Computed values

Formula, Symmetry, Case, Method, Result
B2Fe2Ir, P4/mbm, (201) slab, r2SCAN, γ_surf 2.2 J m⁻²
Be2MnSi, I-4m2, (112) slab, r2SCAN, γ_surf 2.0 J m⁻²
Ga15O32WZn8, R-3m, -, PBEsol, enthalpy of formation -1.8 eV atom⁻¹
BaAgAs, P63/mmc, (11-24) surface, r2SCAN, γ_surf 0.7 J m⁻²
CuLa27Pt17, P1, -, r2SCAN, crystal density 9.41 g/cm³; energy relative to competing phases 16 meV per atom; cohesive energy 5.59 eV atom⁻¹; electronic density of states at the Fermi level N(EF) 0.91 per eV per atom
ZrNi2Al5, I4/mmm, -, r2SCAN, magnetic moment per atom 0.0 μ_B/atom
CuHf6N4, P-3m1, "neutral N vacancy, in the nitrogen-rich limit", r2SCAN, formation energy 3.5 eV
AlGaN2, Pmc2_1, -, G0W0 from r2SCAN, computed G0W0 band gap 4.86 eV
ferroelectric lithium niobate, R3c, -, a fit to the RPA's screening (on r2SCAN's bands), inverse screening length 1.40 Å⁻¹
PPt3Y, P4mm, -, r2SCAN, magnetic moment per atom 0.0 μ_B/atom
DyZnPO, R-3m, (0001) surface, r2SCAN, γ_surf 0.5 J m⁻²
NiS4Y5, C2/m, -, r2SCAN+rVV10, crystal density 4.94 g/cm³; energy relative to competing phases 22 meV per atom; cohesive energy 5.81 eV atom⁻¹; electronic density of states at the Fermi level N(EF) 0.49 per eV per atom
Zr3Si, P42/n, (110) surface, r2SCAN+rVV10, electron work function 3.4 eV
Zn4Se3S, P-43m, -, HSE06, computed direct gap Eg^dir 2.64 eV; computed energy gap including spin-orbit interaction 2.53 eV
NTa2Ti, P4/nmm, -, r2SCAN, computed bandgap 0.0 eV
Ga7MnMo8O32, Fmm2, -, r2SCAN+U, magnetic moment per atom 0.0 μ_B/atom